* Hg₂TeO₅ (Pna2₁): r2SCAN meta-GGA calculated Eg 1.0 eV